Relaxed structures from a DFT study of an adlayer of SiCl on Rh(100)

They can include metastable forms and reference structures, such as a clean host or a free molecule. Learned potentials proposed many of the starting structures, and made any amorphous part.

A slab (Cl9Rh80Si9), relaxed in rev-vdW-DF2 with the first 48 atoms held:
98
Lattice="10.7803 0 0 0 10.7803 0 0 0 25" pbc="T T F"
Rh 0 0 6
Rh 2.695 0 6
Rh 5.39 0 6
Rh 8.085 0 6
Rh 0 2.695 6
Rh 2.695 2.695 6
Rh 5.39 2.695 6
Rh 8.085 2.695 6
Rh 0 5.39 6
Rh 2.695 5.39 6
Rh 5.39 5.39 6
Rh 8.085 5.39 6
Rh 0 8.085 6
Rh 2.695 8.085 6
Rh 5.39 8.085 6
Rh 8.085 8.085 6
Rh 1.347 1.347 7.906
Rh 4.043 1.347 7.906
Rh 6.738 1.347 7.906
Rh 9.433 1.347 7.906
Rh 1.347 4.043 7.906
Rh 4.043 4.043 7.906
Rh 6.738 4.043 7.906
Rh 9.433 4.043 7.906
Rh 1.347 6.738 7.906
Rh 4.043 6.738 7.906
Rh 6.738 6.738 7.906
Rh 9.433 6.738 7.906
Rh 1.347 9.433 7.906
Rh 4.043 9.433 7.906
Rh 6.738 9.433 7.906
Rh 9.433 9.433 7.906
Rh 0 0 9.811
Rh 2.695 0 9.811
Rh 5.39 0 9.811
Rh 8.085 0 9.811
Rh 0 2.695 9.811
Rh 2.695 2.695 9.811
Rh 5.39 2.695 9.811
Rh 8.085 2.695 9.811
Rh 0 5.39 9.811
Rh 2.695 5.39 9.811
Rh 5.39 5.39 9.811
Rh 8.085 5.39 9.811
Rh 0 8.085 9.811
Rh 2.695 8.085 9.811
Rh 5.39 8.085 9.811
Rh 8.085 8.085 9.811
Rh 1.347 1.347 11.734
Rh 4.064 1.347 11.725
Rh 9.411 1.347 11.725
Rh 1.347 4.043 11.674
Rh 4.051 4.034 11.741
Rh 6.738 4.021 11.725
Rh 9.424 4.034 11.741
Rh 1.347 6.738 11.729
Rh 4.042 6.738 11.674
Rh 6.738 6.738 11.734
Rh 9.434 6.738 11.674
Rh 1.347 9.432 11.674
Rh 4.051 9.441 11.741
Rh 9.424 9.441 11.741
Rh 6.738 9.454 11.725
Rh 6.738 1.347 11.783
Rh 0.018 2.711 13.606
Rh 2.677 2.711 13.606
Rh 0.001 5.392 13.6
Rh 2.694 5.391 13.6
Rh 5.374 5.408 13.606
Rh 8.101 5.408 13.606
Rh 0.001 8.084 13.6
Rh 2.694 8.084 13.6
Rh 5.374 8.067 13.606
Rh 8.101 8.067 13.606
Rh 0.018 10.764 13.606
Rh 2.677 10.764 13.606
Rh 5.357 2.728 13.825
Rh 8.118 2.728 13.825
Rh 5.357 10.748 13.825
Rh 8.118 10.748 13.825
Si 1.347 4.079 15.041
Si 4.006 6.738 15.041
Si 9.469 6.738 15.041
Si 1.347 9.396 15.041
Si 3.825 1.347 15.107
Si 9.65 1.347 15.107
Si 6.738 4.26 15.107
Si 6.738 9.216 15.107
Si 6.738 1.347 15.151
Cl 3.471 1.347 17.127
Cl 10.005 1.347 17.127
Cl 1.347 4.175 17.085
Cl 6.738 4.614 17.127
Cl 3.91 6.737 17.085
Cl 9.565 6.738 17.085
Cl 6.738 8.861 17.127
Cl 1.347 9.3 17.085
Cl 6.737 1.347 17.202

A slab (Cl9Rh80Si9), relaxed in rev-vdW-DF2 with the first 48 atoms held:
98
Lattice="10.7803 0 0 0 10.7803 0 0 0 25" pbc="T T F"
Rh 0 0 6
Rh 2.695 0 6
Rh 5.39 0 6
Rh 8.085 0 6
Rh 0 2.695 6
Rh 2.695 2.695 6
Rh 5.39 2.695 6
Rh 8.085 2.695 6
Rh 0 5.39 6
Rh 2.695 5.39 6
Rh 5.39 5.39 6
Rh 8.085 5.39 6
Rh 0 8.085 6
Rh 2.695 8.085 6
Rh 5.39 8.085 6
Rh 8.085 8.085 6
Rh 1.347 1.347 7.906
Rh 4.043 1.347 7.906
Rh 6.738 1.347 7.906
Rh 9.433 1.347 7.906
Rh 1.347 4.043 7.906
Rh 4.043 4.043 7.906
Rh 6.738 4.043 7.906
Rh 9.433 4.043 7.906
Rh 1.347 6.738 7.906
Rh 4.043 6.738 7.906
Rh 6.738 6.738 7.906
Rh 9.433 6.738 7.906
Rh 1.347 9.433 7.906
Rh 4.043 9.433 7.906
Rh 6.738 9.433 7.906
Rh 9.433 9.433 7.906
Rh 0 0 9.811
Rh 2.695 0 9.811
Rh 5.39 0 9.811
Rh 8.085 0 9.811
Rh 0 2.695 9.811
Rh 2.695 2.695 9.811
Rh 5.39 2.695 9.811
Rh 8.085 2.695 9.811
Rh 0 5.39 9.811
Rh 2.695 5.39 9.811
Rh 5.39 5.39 9.811
Rh 8.085 5.39 9.811
Rh 0 8.085 9.811
Rh 2.695 8.085 9.811
Rh 5.39 8.085 9.811
Rh 8.085 8.085 9.811
Rh 4.046 1.338 11.749
Rh 6.71 1.345 11.711
Rh 9.424 1.344 11.72
Rh 1.361 1.361 11.722
Rh 1.338 4.046 11.749
Rh 4.037 4.037 11.731
Rh 6.727 4.036 11.731
Rh 9.445 4.043 11.707
Rh 1.345 6.71 11.711
Rh 4.036 6.727 11.731
Rh 6.749 6.749 11.661
Rh 9.446 6.734 11.732
Rh 1.344 9.424 11.72
Rh 4.043 9.445 11.707
Rh 6.734 9.446 11.732
Rh 9.449 9.449 11.686
Rh 0.013 0.012 13.567
Rh 8.071 2.692 13.597
Rh 5.426 5.426 13.585
Rh 8.072 5.411 13.581
Rh 2.692 8.071 13.597
Rh 5.41 8.072 13.581
Rh 8.1 8.1 13.592
Rh 10.779 8.106 13.608
Rh 8.106 10.779 13.608
Rh 2.688 2.688 13.698
Rh 10.735 2.661 13.659
Rh 2.661 10.735 13.659
Rh 5.4 2.697 13.82
Rh 2.697 5.4 13.82
Rh 10.749 5.404 13.811
Rh 5.404 10.749 13.811
Si 6.786 6.786 15.03
Si 9.446 9.446 15.027
Si 3.906 1.305 15.11
Si 6.898 1.321 15.11
Si 1.305 3.906 15.11
Si 9.227 4.055 15.078
Si 4.256 4.256 15.146
Si 1.321 6.898 15.11
Si 4.054 9.227 15.078
Cl 3.643 1.288 17.142
Cl 1.288 3.642 17.142
Cl 8.884 4.115 17.098
Cl 6.945 6.945 17.065
Cl 4.114 8.884 17.098
Cl 9.556 9.556 17.071
Cl 7.036 1.236 17.152
Cl 4.51 4.51 17.163
Cl 1.235 7.035 17.152

A slab (Cl10Rh80Si10), relaxed in rev-vdW-DF2 with the first 48 atoms held:
100
Lattice="10.7803 0 0 0 10.7803 0 0 0 25" pbc="T T F"
Rh 0 0 6
Rh 2.695 0 6
Rh 5.39 0 6
Rh 8.085 0 6
Rh 0 2.695 6
Rh 2.695 2.695 6
Rh 5.39 2.695 6
Rh 8.085 2.695 6
Rh 0 5.39 6
Rh 2.695 5.39 6
Rh 5.39 5.39 6
Rh 8.085 5.39 6
Rh 0 8.085 6
Rh 2.695 8.085 6
Rh 5.39 8.085 6
Rh 8.085 8.085 6
Rh 1.347 1.347 7.906
Rh 4.043 1.347 7.906
Rh 6.738 1.347 7.906
Rh 9.433 1.347 7.906
Rh 1.347 4.043 7.906
Rh 4.043 4.043 7.906
Rh 6.738 4.043 7.906
Rh 9.433 4.043 7.906
Rh 1.347 6.738 7.906
Rh 4.043 6.738 7.906
Rh 6.738 6.738 7.906
Rh 9.433 6.738 7.906
Rh 1.347 9.433 7.906
Rh 4.043 9.433 7.906
Rh 6.738 9.433 7.906
Rh 9.433 9.433 7.906
Rh 0 0 9.811
Rh 2.695 0 9.811
Rh 5.39 0 9.811
Rh 8.085 0 9.811
Rh 0 2.695 9.811
Rh 2.695 2.695 9.811
Rh 5.39 2.695 9.811
Rh 8.085 2.695 9.811
Rh 0 5.39 9.811
Rh 2.695 5.39 9.811
Rh 5.39 5.39 9.811
Rh 8.085 5.39 9.811
Rh 0 8.085 9.811
Rh 2.695 8.085 9.811
Rh 5.39 8.085 9.811
Rh 8.085 8.085 9.811
Rh 9.435 4.045 11.65
Rh 1.345 6.735 11.65
Rh 1.373 1.347 11.707
Rh 6.723 1.333 11.745
Rh 9.426 1.338 11.725
Rh 1.359 4.031 11.721
Rh 4.043 4.017 11.707
Rh 6.728 4.036 11.725
Rh 4.052 6.744 11.725
Rh 9.421 6.749 11.721
Rh 6.737 6.763 11.707
Rh 1.354 9.442 11.725
Rh 4.058 9.448 11.745
Rh 9.407 9.434 11.707
Rh 4.047 1.343 11.765
Rh 6.733 9.437 11.765
Rh 0 0 13.585
Rh 8.118 2.728 13.57
Rh 10.764 2.711 13.574
Rh 0 5.39 13.556
Rh 2.679 5.407 13.574
Rh 5.39 5.39 13.585
Rh 8.101 5.374 13.574
Rh 0.017 8.069 13.574
Rh 2.663 8.053 13.57
Rh 8.124 0.009 13.804
Rh 2.655 2.736 13.809
Rh 5.399 2.734 13.804
Rh 5.381 8.046 13.804
Rh 8.126 8.045 13.809
Rh 2.656 10.771 13.804
Rh 5.39 0 13.915
Si 9.473 4.083 15.017
Si 1.307 6.697 15.018
Si 1.125 1.379 15.097
Si 6.955 1.565 15.145
Si 4.011 4.266 15.097
Si 6.769 6.515 15.097
Si 3.825 9.215 15.144
Si 9.656 9.402 15.097
Si 3.999 1.391 15.178
Si 6.781 9.39 15.178
Cl 0.823 1.459 17.122
Cl 7.26 1.869 17.147
Cl 9.591 4.201 17.053
Cl 3.931 4.567 17.122
Cl 6.849 6.213 17.122
Cl 1.188 6.579 17.053
Cl 3.521 8.911 17.147
Cl 9.957 9.322 17.122
Cl 4.058 1.332 17.225
Cl 6.722 9.448 17.225

A slab (Cl10Rh80Si10), relaxed in rev-vdW-DF2 with the first 48 atoms held:
100
Lattice="10.7803 0 0 0 10.7803 0 0 0 25" pbc="T T F"
Rh 0 0 6
Rh 2.695 0 6
Rh 5.39 0 6
Rh 8.085 0 6
Rh 0 2.695 6
Rh 2.695 2.695 6
Rh 5.39 2.695 6
Rh 8.085 2.695 6
Rh 0 5.39 6
Rh 2.695 5.39 6
Rh 5.39 5.39 6
Rh 8.085 5.39 6
Rh 0 8.085 6
Rh 2.695 8.085 6
Rh 5.39 8.085 6
Rh 8.085 8.085 6
Rh 1.347 1.347 7.906
Rh 4.043 1.347 7.906
Rh 6.738 1.347 7.906
Rh 9.433 1.347 7.906
Rh 1.347 4.043 7.906
Rh 4.043 4.043 7.906
Rh 6.738 4.043 7.906
Rh 9.433 4.043 7.906
Rh 1.347 6.738 7.906
Rh 4.043 6.738 7.906
Rh 6.738 6.738 7.906
Rh 9.433 6.738 7.906
Rh 1.347 9.433 7.906
Rh 4.043 9.433 7.906
Rh 6.738 9.433 7.906
Rh 9.433 9.433 7.906
Rh 0 0 9.811
Rh 2.695 0 9.811
Rh 5.39 0 9.811
Rh 8.085 0 9.811
Rh 0 2.695 9.811
Rh 2.695 2.695 9.811
Rh 5.39 2.695 9.811
Rh 8.085 2.695 9.811
Rh 0 5.39 9.811
Rh 2.695 5.39 9.811
Rh 5.39 5.39 9.811
Rh 8.085 5.39 9.811
Rh 0 8.085 9.811
Rh 2.695 8.085 9.811
Rh 5.39 8.085 9.811
Rh 8.085 8.085 9.811
Rh 1.347 1.347 11.73
Rh 4.043 1.326 11.698
Rh 6.738 1.347 11.73
Rh 9.433 1.369 11.698
Rh 1.326 4.043 11.698
Rh 4.043 4.043 11.717
Rh 6.759 4.043 11.698
Rh 1.347 6.738 11.73
Rh 6.738 6.738 11.73
Rh 9.433 6.716 11.698
Rh 4.043 6.759 11.698
Rh 1.369 9.433 11.698
Rh 6.716 9.433 11.698
Rh 9.433 9.433 11.716
Rh 9.433 4.043 11.761
Rh 4.043 9.433 11.761
Rh 2.7 2.7 13.578
Rh 5.386 2.7 13.578
Rh 2.7 5.386 13.578
Rh 5.386 5.385 13.578
Rh 8.09 8.09 13.578
Rh 10.776 8.09 13.578
Rh 8.09 10.776 13.578
Rh 10.776 10.776 13.578
Rh 2.666 0.029 13.781
Rh 5.419 0.029 13.782
Rh 0.029 2.666 13.781
Rh 8.056 2.666 13.782
Rh 0.029 5.419 13.781
Rh 8.056 5.419 13.782
Rh 2.666 8.056 13.781
Rh 5.419 8.056 13.782
Si 9.433 1.167 15.085
Si 4.043 1.528 15.085
Si 1.529 4.042 15.085
Si 6.557 4.043 15.085
Si 9.433 4.043 15.115
Si 4.042 6.557 15.085
Si 9.433 6.919 15.085
Si 1.166 9.433 15.085
Si 4.042 9.433 15.115
Si 6.918 9.433 15.085
Cl 9.432 0.939 17.115
Cl 4.044 1.755 17.116
Cl 1.757 4.041 17.115
Cl 6.33 4.043 17.115
Cl 4.04 6.329 17.115
Cl 9.434 7.146 17.115
Cl 0.938 9.434 17.115
Cl 7.145 9.431 17.115
Cl 9.432 4.042 17.158
Cl 4.044 9.433 17.158

A slab (Cl10Rh80Si10), relaxed in rev-vdW-DF2 with the first 48 atoms held:
100
Lattice="10.7803 0 0 0 10.7803 0 0 0 25" pbc="T T F"
Rh 0 0 6
Rh 2.695 0 6
Rh 5.39 0 6
Rh 8.085 0 6
Rh 0 2.695 6
Rh 2.695 2.695 6
Rh 5.39 2.695 6
Rh 8.085 2.695 6
Rh 0 5.39 6
Rh 2.695 5.39 6
Rh 5.39 5.39 6
Rh 8.085 5.39 6
Rh 0 8.085 6
Rh 2.695 8.085 6
Rh 5.39 8.085 6
Rh 8.085 8.085 6
Rh 1.347 1.347 7.906
Rh 4.043 1.347 7.906
Rh 6.738 1.347 7.906
Rh 9.433 1.347 7.906
Rh 1.347 4.043 7.906
Rh 4.043 4.043 7.906
Rh 6.738 4.043 7.906
Rh 9.433 4.043 7.906
Rh 1.347 6.738 7.906
Rh 4.043 6.738 7.906
Rh 6.738 6.738 7.906
Rh 9.433 6.738 7.906
Rh 1.347 9.433 7.906
Rh 4.043 9.433 7.906
Rh 6.738 9.433 7.906
Rh 9.433 9.433 7.906
Rh 0 0 9.811
Rh 2.695 0 9.811
Rh 5.39 0 9.811
Rh 8.085 0 9.811
Rh 0 2.695 9.811
Rh 2.695 2.695 9.811
Rh 5.39 2.695 9.811
Rh 8.085 2.695 9.811
Rh 0 5.39 9.811
Rh 2.695 5.39 9.811
Rh 5.39 5.39 9.811
Rh 8.085 5.39 9.811
Rh 0 8.085 9.811
Rh 2.695 8.085 9.811
Rh 5.39 8.085 9.811
Rh 8.085 8.085 9.811
Rh 1.347 6.729 11.645
Rh 1.347 1.347 11.739
Rh 6.738 1.34 11.73
Rh 4.034 1.352 11.746
Rh 9.442 1.352 11.746
Rh 1.347 4.011 11.739
Rh 4.041 4.021 11.697
Rh 9.434 4.021 11.697
Rh 6.738 4.06 11.693
Rh 4.05 6.745 11.717
Rh 9.425 6.745 11.717
Rh 6.738 6.769 11.701
Rh 4.047 9.44 11.72
Rh 6.738 9.421 11.719
Rh 9.429 9.44 11.72
Rh 1.347 9.458 11.741
Rh 5.426 2.737 13.632
Rh 8.049 2.737 13.632
Rh 0.009 5.397 13.562
Rh 2.686 5.397 13.562
Rh 5.394 5.391 13.577
Rh 8.081 5.391 13.577
Rh 0.029 8.053 13.565
Rh 2.666 8.053 13.565
Rh 5.394 10.763 13.684
Rh 8.081 10.763 13.683
Rh 2.704 2.726 13.813
Rh 10.771 2.726 13.813
Rh 5.373 8.056 13.81
Rh 8.102 8.056 13.81
Rh 2.697 10.774 13.806
Rh 10.778 10.774 13.807
Si 1.348 6.692 15.014
Si 4.241 1.387 15.098
Si 9.234 1.386 15.098
Si 4.038 4.251 15.072
Si 9.437 4.251 15.072
Si 6.738 6.555 15.101
Si 3.821 9.214 15.141
Si 9.654 9.214 15.141
Si 6.738 9.508 15.127
Si 1.348 1.367 15.191
Cl 4.665 1.411 17.104
Cl 8.81 1.411 17.104
Cl 3.952 4.52 17.1
Cl 9.523 4.52 17.099
Cl 6.738 6.357 17.138
Cl 1.347 6.574 17.052
Cl 1.347 1.403 17.245
Cl 3.532 9.058 17.161
Cl 9.943 9.057 17.162
Cl 6.738 9.628 17.167

A slab (Cl10Rh80Si10), relaxed in rev-vdW-DF2 with the first 48 atoms held:
100
Lattice="10.7803 0 0 0 10.7803 0 0 0 25" pbc="T T F"
Rh 0 0 6
Rh 2.695 0 6
Rh 5.39 0 6
Rh 8.085 0 6
Rh 0 2.695 6
Rh 2.695 2.695 6
Rh 5.39 2.695 6
Rh 8.085 2.695 6
Rh 0 5.39 6
Rh 2.695 5.39 6
Rh 5.39 5.39 6
Rh 8.085 5.39 6
Rh 0 8.085 6
Rh 2.695 8.085 6
Rh 5.39 8.085 6
Rh 8.085 8.085 6
Rh 1.347 1.347 7.906
Rh 4.043 1.347 7.906
Rh 6.738 1.347 7.906
Rh 9.433 1.347 7.906
Rh 1.347 4.043 7.906
Rh 4.043 4.043 7.906
Rh 6.738 4.043 7.906
Rh 9.433 4.043 7.906
Rh 1.347 6.738 7.906
Rh 4.043 6.738 7.906
Rh 6.738 6.738 7.906
Rh 9.433 6.738 7.906
Rh 1.347 9.433 7.906
Rh 4.043 9.433 7.906
Rh 6.738 9.433 7.906
Rh 9.433 9.433 7.906
Rh 0 0 9.811
Rh 2.695 0 9.811
Rh 5.39 0 9.811
Rh 8.085 0 9.811
Rh 0 2.695 9.811
Rh 2.695 2.695 9.811
Rh 5.39 2.695 9.811
Rh 8.085 2.695 9.811
Rh 0 5.39 9.811
Rh 2.695 5.39 9.811
Rh 5.39 5.39 9.811
Rh 8.085 5.39 9.811
Rh 0 8.085 9.811
Rh 2.695 8.085 9.811
Rh 5.39 8.085 9.811
Rh 8.085 8.085 9.811
Rh 1.347 4.047 11.637
Rh 4.069 1.335 11.736
Rh 9.406 1.335 11.736
Rh 1.347 1.355 11.688
Rh 4.06 4.033 11.715
Rh 6.738 4.006 11.704
Rh 9.415 4.033 11.715
Rh 1.347 6.735 11.682
Rh 4.049 6.759 11.688
Rh 6.738 6.759 11.742
Rh 9.427 6.759 11.688
Rh 1.347 9.435 11.701
Rh 6.738 1.32 11.779
Rh 4.053 9.44 11.758
Rh 6.738 9.444 11.77
Rh 9.423 9.44 11.758
Rh 0.013 5.383 13.547
Rh 2.682 5.383 13.547
Rh 0.043 0.028 13.629
Rh 2.652 0.028 13.629
Rh 0.029 2.729 13.554
Rh 2.667 2.729 13.554
Rh 5.387 5.385 13.574
Rh 8.088 5.385 13.574
Rh 0.044 8.046 13.624
Rh 2.651 8.046 13.624
Rh 5.375 2.716 13.805
Rh 8.1 2.716 13.805
Rh 5.35 8.049 13.778
Rh 8.126 8.049 13.777
Rh 5.353 10.756 14.009
Rh 8.122 10.756 14.009
Si 1.348 4.097 15.004
Si 3.796 1.535 15.123
Si 9.679 1.535 15.123
Si 6.738 4.255 15.097
Si 3.996 6.534 15.059
Si 9.479 6.534 15.059
Si 3.735 9.403 15.132
Si 9.74 9.403 15.132
Si 6.738 1.412 15.245
Si 6.738 9.176 15.237
Cl 1.347 4.276 17.036
Cl 3.532 1.841 17.131
Cl 9.943 1.841 17.131
Cl 6.738 4.505 17.128
Cl 3.979 6.28 17.088
Cl 9.496 6.28 17.088
Cl 3.323 9.406 17.14
Cl 10.152 9.406 17.14
Cl 6.738 8.769 17.248
Cl 6.738 1.293 17.292

A slab (Cl12Rh80Si12), relaxed in rev-vdW-DF2 with the first 48 atoms held:
104
Lattice="10.7803 0 0 0 10.7803 0 0 0 25" pbc="T T F"
Rh 0 0 6
Rh 2.695 0 6
Rh 5.39 0 6
Rh 8.085 0 6
Rh 0 2.695 6
Rh 2.695 2.695 6
Rh 5.39 2.695 6
Rh 8.085 2.695 6
Rh 0 5.39 6
Rh 2.695 5.39 6
Rh 5.39 5.39 6
Rh 8.085 5.39 6
Rh 0 8.085 6
Rh 2.695 8.085 6
Rh 5.39 8.085 6
Rh 8.085 8.085 6
Rh 1.347 1.347 7.906
Rh 4.043 1.347 7.906
Rh 6.738 1.347 7.906
Rh 9.433 1.347 7.906
Rh 1.347 4.043 7.906
Rh 4.043 4.043 7.906
Rh 6.738 4.043 7.906
Rh 9.433 4.043 7.906
Rh 1.347 6.738 7.906
Rh 4.043 6.738 7.906
Rh 6.738 6.738 7.906
Rh 9.433 6.738 7.906
Rh 1.347 9.433 7.906
Rh 4.043 9.433 7.906
Rh 6.738 9.433 7.906
Rh 9.433 9.433 7.906
Rh 0 0 9.811
Rh 2.695 0 9.811
Rh 5.39 0 9.811
Rh 8.085 0 9.811
Rh 0 2.695 9.811
Rh 2.695 2.695 9.811
Rh 5.39 2.695 9.811
Rh 8.085 2.695 9.811
Rh 0 5.39 9.811
Rh 2.695 5.39 9.811
Rh 5.39 5.39 9.811
Rh 8.085 5.39 9.811
Rh 0 8.085 9.811
Rh 2.695 8.085 9.811
Rh 5.39 8.085 9.811
Rh 8.085 8.085 9.811
Rh 6.758 1.345 11.718
Rh 9.43 1.328 11.718
Rh 1.344 1.351 11.716
Rh 4.062 1.367 11.685
Rh 1.367 4.045 11.718
Rh 6.734 4.039 11.716
Rh 9.452 4.023 11.685
Rh 4.04 4.062 11.718
Rh 1.35 6.718 11.718
Rh 4.023 6.735 11.718
Rh 9.436 6.741 11.716
Rh 6.718 6.757 11.685
Rh 1.328 9.413 11.685
Rh 4.046 9.429 11.716
Rh 9.413 9.435 11.718
Rh 6.74 9.453 11.718
Rh 2.695 0 13.53
Rh 8.085 5.39 13.53
Rh 5.384 0.048 13.718
Rh 0.028 2.667 13.687
Rh 2.744 2.689 13.718
Rh 5.418 2.723 13.687
Rh 8.134 2.701 13.719
Rh 10.774 5.341 13.719
Rh 5.396 5.439 13.718
Rh 2.647 8.091 13.719
Rh 5.362 8.113 13.687
Rh 8.037 8.079 13.719
Rh 10.752 8.057 13.687
Rh 0.006 10.732 13.719
Rh 8.085 0 13.974
Rh 2.695 5.39 13.974
Si 3.873 1.178 15.092
Si 9.263 4.212 15.093
Si 6.907 6.568 15.092
Si 1.517 9.602 15.092
Si 9.651 1.341 15.164
Si 6.744 1.566 15.164
Si 1.354 3.825 15.164
Si 4.261 4.049 15.164
Si 1.129 6.731 15.164
Si 4.036 6.956 15.164
Si 9.426 9.215 15.164
Si 6.52 9.439 15.164
Cl 3.773 1.078 17.127
Cl 9.163 4.312 17.128
Cl 7.007 6.468 17.127
Cl 1.617 9.702 17.128
Cl 9.964 1.237 17.183
Cl 6.848 1.879 17.183
Cl 1.458 3.511 17.183
Cl 4.574 4.153 17.183
Cl 0.816 6.627 17.183
Cl 3.932 7.269 17.183
Cl 9.322 8.901 17.183
Cl 6.206 9.543 17.183

A slab (Cl12Rh80Si12), relaxed in rev-vdW-DF2 with the first 48 atoms held:
104
Lattice="10.7803 0 0 0 10.7803 0 0 0 25" pbc="T T F"
Rh 0 0 6
Rh 2.695 0 6
Rh 5.39 0 6
Rh 8.085 0 6
Rh 0 2.695 6
Rh 2.695 2.695 6
Rh 5.39 2.695 6
Rh 8.085 2.695 6
Rh 0 5.39 6
Rh 2.695 5.39 6
Rh 5.39 5.39 6
Rh 8.085 5.39 6
Rh 0 8.085 6
Rh 2.695 8.085 6
Rh 5.39 8.085 6
Rh 8.085 8.085 6
Rh 1.347 1.347 7.906
Rh 4.043 1.347 7.906
Rh 6.738 1.347 7.906
Rh 9.433 1.347 7.906
Rh 1.347 4.043 7.906
Rh 4.043 4.043 7.906
Rh 6.738 4.043 7.906
Rh 9.433 4.043 7.906
Rh 1.347 6.738 7.906
Rh 4.043 6.738 7.906
Rh 6.738 6.738 7.906
Rh 9.433 6.738 7.906
Rh 1.347 9.433 7.906
Rh 4.043 9.433 7.906
Rh 6.738 9.433 7.906
Rh 9.433 9.433 7.906
Rh 0 0 9.811
Rh 2.695 0 9.811
Rh 5.39 0 9.811
Rh 8.085 0 9.811
Rh 0 2.695 9.811
Rh 2.695 2.695 9.811
Rh 5.39 2.695 9.811
Rh 8.085 2.695 9.811
Rh 0 5.39 9.811
Rh 2.695 5.39 9.811
Rh 5.39 5.39 9.811
Rh 8.085 5.39 9.811
Rh 0 8.085 9.811
Rh 2.695 8.085 9.811
Rh 5.39 8.085 9.811
Rh 8.085 8.085 9.811
Rh 4.043 1.347 11.733
Rh 6.718 1.329 11.702
Rh 9.433 1.348 11.703
Rh 1.367 1.367 11.701
Rh 1.347 4.043 11.733
Rh 4.024 4.024 11.701
Rh 6.738 4.043 11.703
Rh 9.452 4.062 11.701
Rh 1.328 6.719 11.702
Rh 4.043 6.738 11.703
Rh 9.433 6.738 11.733
Rh 6.757 6.757 11.702
Rh 1.347 9.433 11.704
Rh 6.738 9.433 11.733
Rh 9.414 9.414 11.702
Rh 4.062 9.452 11.702
Rh 0 0 13.527
Rh 8.085 2.695 13.527
Rh 5.39 5.39 13.527
Rh 2.695 8.085 13.527
Rh 8.099 0.014 13.749
Rh 5.404 2.709 13.749
Rh 10.767 2.681 13.748
Rh 2.709 5.404 13.748
Rh 8.071 5.376 13.749
Rh 0.014 8.099 13.749
Rh 5.377 8.071 13.748
Rh 2.681 10.767 13.749
Rh 5.39 0 13.871
Rh 2.695 2.695 13.87
Rh 0 5.39 13.87
Rh 8.085 8.085 13.871
Si 1.161 1.162 15.111
Si 6.924 1.534 15.111
Si 9.247 3.857 15.111
Si 4.228 4.229 15.111
Si 6.551 6.551 15.111
Si 1.534 6.924 15.112
Si 3.857 9.247 15.111
Si 9.619 9.618 15.111
Si 4.042 1.347 15.184
Si 1.348 4.043 15.183
Si 9.433 6.737 15.183
Si 6.738 9.433 15.184
Cl 1.027 1.03 17.139
Cl 7.056 1.667 17.138
Cl 9.114 3.723 17.139
Cl 4.362 4.362 17.138
Cl 6.418 6.419 17.139
Cl 1.667 7.058 17.14
Cl 3.724 9.113 17.138
Cl 9.753 9.751 17.138
Cl 4.041 1.347 17.223
Cl 1.348 4.043 17.222
Cl 9.433 6.737 17.222
Cl 6.738 9.433 17.222

A slab (Cl12Rh80Si12), relaxed in rev-vdW-DF2 with the first 48 atoms held:
104
Lattice="10.7803 0 0 0 10.7803 0 0 0 25" pbc="T T F"
Rh 0 0 6
Rh 2.695 0 6
Rh 5.39 0 6
Rh 8.085 0 6
Rh 0 2.695 6
Rh 2.695 2.695 6
Rh 5.39 2.695 6
Rh 8.085 2.695 6
Rh 0 5.39 6
Rh 2.695 5.39 6
Rh 5.39 5.39 6
Rh 8.085 5.39 6
Rh 0 8.085 6
Rh 2.695 8.085 6
Rh 5.39 8.085 6
Rh 8.085 8.085 6
Rh 1.347 1.347 7.906
Rh 4.043 1.347 7.906
Rh 6.738 1.347 7.906
Rh 9.433 1.347 7.906
Rh 1.347 4.043 7.906
Rh 4.043 4.043 7.906
Rh 6.738 4.043 7.906
Rh 9.433 4.043 7.906
Rh 1.347 6.738 7.906
Rh 4.043 6.738 7.906
Rh 6.738 6.738 7.906
Rh 9.433 6.738 7.906
Rh 1.347 9.433 7.906
Rh 4.043 9.433 7.906
Rh 6.738 9.433 7.906
Rh 9.433 9.433 7.906
Rh 0 0 9.811
Rh 2.695 0 9.811
Rh 5.39 0 9.811
Rh 8.085 0 9.811
Rh 0 2.695 9.811
Rh 2.695 2.695 9.811
Rh 5.39 2.695 9.811
Rh 8.085 2.695 9.811
Rh 0 5.39 9.811
Rh 2.695 5.39 9.811
Rh 5.39 5.39 9.811
Rh 8.085 5.39 9.811
Rh 0 8.085 9.811
Rh 2.695 8.085 9.811
Rh 5.39 8.085 9.811
Rh 8.085 8.085 9.811
Rh 9.433 1.333 11.693
Rh 1.334 1.356 11.717
Rh 4.043 1.377 11.657
Rh 6.752 1.356 11.717
Rh 1.359 4.049 11.717
Rh 6.727 4.049 11.717
Rh 9.433 4.03 11.704
Rh 4.043 4.069 11.733
Rh 1.366 6.73 11.709
Rh 4.043 6.729 11.749
Rh 6.719 6.73 11.709
Rh 9.433 6.729 11.725
Rh 1.337 9.427 11.69
Rh 4.043 9.418 11.712
Rh 6.748 9.427 11.69
Rh 9.433 9.434 11.707
Rh 2.707 0.025 13.538
Rh 5.378 0.025 13.538
Rh 2.713 2.674 13.703
Rh 5.372 2.674 13.703
Rh 8.1 2.658 13.707
Rh 10.765 2.658 13.708
Rh 0.016 5.381 13.685
Rh 8.069 5.381 13.686
Rh 0.007 8.076 13.667
Rh 2.671 8.13 13.741
Rh 5.414 8.13 13.74
Rh 8.079 8.076 13.667
Rh 0.009 10.768 13.759
Rh 8.076 10.768 13.759
Rh 2.684 5.425 13.945
Rh 5.401 5.425 13.945
Si 4.043 1.171 15.055
Si 9.433 1.313 15.146
Si 1.337 3.796 15.148
Si 6.748 3.796 15.148
Si 9.433 4.189 15.085
Si 9.433 9.266 15.095
Si 1.539 9.666 15.118
Si 6.546 9.666 15.118
Si 4.043 4.013 15.193
Si 1.162 6.767 15.163
Si 6.924 6.767 15.163
Si 4.043 7.027 15.207
Cl 4.043 1.145 17.098
Cl 1.315 3.161 17.105
Cl 6.771 3.161 17.105
Cl 9.433 4.594 17.093
Cl 9.433 8.845 17.098
Cl 1.615 9.916 17.145
Cl 6.47 9.916 17.145
Cl 9.433 1.268 17.195
Cl 4.042 4.392 17.221
Cl 1.056 6.64 17.203
Cl 7.029 6.64 17.203
Cl 4.043 7.588 17.18
